r2SCAN predicts that orthorhombic YPt5Ga2 [Immm, no. 71] has an elastic constant (C44) of 46.1 GPa, an elastic constant (C55) of 88.2 GPa and an elastic constant (C66) of 47.6 GPa.
r2SCAN+U predicts that orthorhombic Ag2CrF5 [Immm, no. 71] has an elastic constant (C44) of 9.5 GPa, an elastic constant (C55) of 16.0 GPa and an elastic constant (C66) of 21.9 GPa.
r2SCAN+rVV10 predicts that orthorhombic GaSbS [Cmc2_1, no. 36] (remark: elastically unstable) has an elastic constant (C44) of 1.1 GPa, an elastic constant (C55) of 21.7 GPa and an elastic constant (C66) of -4.7 GPa.
r2SCAN+U predicts that CrTiO4 [P2/c] has an elastic constant (C11) of 331 GPa, an elastic constant (C12) of 189 GPa, an elastic constant (C13) of 184 GPa, an elastic constant (C22) of 375 GPa, an elastic constant (C23) of 151 GPa and an elastic constant (C33) of 413 GPa.
r2SCAN predicts that monoclinic La7Fe4C9 [C2/m, no. 12] has an elastic constant (C44) of 29.1 GPa, an elastic constant (C55) of 54.9 GPa, an elastic constant (C66) of 26.0 GPa, an elastic constant (C15) of 10.4 GPa, an elastic constant (C25) of 3.9 GPa and an elastic constant (C35) of -28.4 GPa.
r2SCAN+U predicts that NbWO4 [Cmmm] has an elastic constant (C44) of 43.0 GPa, an elastic constant (C55) of 135 GPa and an elastic constant (C66) of 15.4 GPa.
r2SCAN gives Cu3GeS4 [I-42m] an elastic constant (C11) of 112 GPa, an elastic constant (C12) of 73.5 GPa, an elastic constant (C13) of 73.2 GPa, an elastic constant (C33) of 116 GPa, an elastic constant (C44) of 48.4 GPa and an elastic constant (C66) of 48.5 GPa.
r2SCAN+U gives Ba3Fe2RhO9 [P-3m1] an elastic constant (C11) of 258 GPa, an elastic constant (C12) of 94.4 GPa, an elastic constant (C13) of 73.9 GPa, an elastic constant (C33) of 263 GPa, an elastic constant (C44) of 57.4 GPa and an elastic constant (C14) of 23.8 GPa.
r2SCAN gives cubic HfNb3C4 [Pm-3m, no. 221] an elastic constant (C11) of 640 GPa, an elastic constant (C12) of 123 GPa and an elastic constant (C44) of 185 GPa.
r2SCAN predicts that hexagonal Zr2Ge [P-62m, no. 189] has an elastic constant (C11) of 226 GPa, an elastic constant (C12) of 77.0 GPa, an elastic constant (C13) of 90.6 GPa, an elastic constant (C33) of 181 GPa and an elastic constant (C44) of 85.1 GPa.
r2SCAN+rVV10 predicts that monoclinic KPrSiSe4 [P2_1, no. 4] has an elastic constant (C44) of 10.6 GPa, an elastic constant (C55) of 14.1 GPa, an elastic constant (C66) of 14.0 GPa, an elastic constant (C15) of -9.6 GPa, an elastic constant (C25) of 0.7 GPa and an elastic constant (C35) of 1.8 GPa.
r2SCAN predicts that orthorhombic LaCuZn2Al [Imm2, no. 44] has an elastic constant (C11) of 126 GPa, an elastic constant (C12) of 42.1 GPa, an elastic constant (C13) of 75.7 GPa, an elastic constant (C22) of 134 GPa, an elastic constant (C23) of 67.7 GPa and an elastic constant (C33) of 104 GPa.
r2SCAN+rVV10 predicts that (C4H4N2)(C6H2O2F4) [P-1] has an elastic constant (C11) of 20.2 GPa, an elastic constant (C12) of 7.2 GPa, an elastic constant (C13) of 8.6 GPa, an elastic constant (C22) of 30.9 GPa, an elastic constant (C23) of 18.3 GPa and an elastic constant (C33) of 32.5 GPa.
r2SCAN+rVV10 gives monoclinic Sn5Te6 [C2/m, no. 12] an elastic constant (C44) of 26.5 GPa, an elastic constant (C55) of 25.8 GPa, an elastic constant (C66) of 15.8 GPa, an elastic constant (C15) of -12.8 GPa, an elastic constant (C25) of 9.9 GPa and an elastic constant (C35) of -2.6 GPa.
r2SCAN predicts that double perovskite LiNd2OsO6 has an elastic constant (C44) of 88.1 GPa, an elastic constant (C55) of 69.4 GPa, an elastic constant (C66) of 61.0 GPa, an elastic constant (C15) of 4.9 GPa, an elastic constant (C25) of -3.9 GPa and an elastic constant (C35) of -2.2 GPa.
r2SCAN predicts that monoclinic Ca3Mg2Al4 [C2/m, no. 12] has an elastic constant (C46) of -1.1 GPa.
r2SCAN predicts that monoclinic Ag2Au3Ga [C2/c, no. 15] has an elastic constant (C46) of 5.1 GPa.
r2SCAN+U gives monoclinic Sr2Co(OH)6 [P2_1/c, no. 14] an elastic constant (C44) of 41.4 GPa, an elastic constant (C55) of 34.4 GPa, an elastic constant (C66) of 34.3 GPa, an elastic constant (C15) of -3.7 GPa, an elastic constant (C25) of -6.1 GPa and an elastic constant (C35) of -0.4 GPa.
r2SCAN gives AgCu2SiF8 [P-1] an elastic constant (C11) of 64.9 GPa, an elastic constant (C12) of 23.8 GPa, an elastic constant (C13) of 28.8 GPa, an elastic constant (C22) of 80.5 GPa, an elastic constant (C23) of 38.9 GPa and an elastic constant (C33) of 99.7 GPa.
r2SCAN+U gives orthorhombic Mg3Mn4O7 [Immm, no. 71] an elastic constant (C44) of 103 GPa, an elastic constant (C55) of 69.1 GPa and an elastic constant (C66) of 104 GPa.
r2SCAN predicts that triclinic NbO2 [P-1, no. 2] has an elastic constant (C45) of -44.9 GPa, an elastic constant (C46) of -26.0 GPa and an elastic constant (C56) of 12.2 GPa.
r2SCAN predicts that tetragonal YAu2Ga2 [P4/nmm, no. 129] has an elastic constant (C11) of 144 GPa, an elastic constant (C12) of 78.8 GPa, an elastic constant (C13) of 104 GPa, an elastic constant (C33) of 142 GPa, an elastic constant (C44) of 35.5 GPa and an elastic constant (C66) of 26.4 GPa.
r2SCAN+rVV10 gives BaCdS2 [Pnma] an elastic constant (C11) of 77.2 GPa, an elastic constant (C12) of 30.6 GPa, an elastic constant (C13) of 25.3 GPa, an elastic constant (C22) of 97.4 GPa, an elastic constant (C23) of 38.3 GPa and an elastic constant (C33) of 69.9 GPa.
r2SCAN predicts that tetragonal Ti2Co2Pt [P4/mbm, no. 127] has an elastic constant (C11) of 304 GPa, an elastic constant (C12) of 154 GPa, an elastic constant (C13) of 132 GPa, an elastic constant (C33) of 270 GPa, an elastic constant (C44) of 81.2 GPa and an elastic constant (C66) of 96.4 GPa.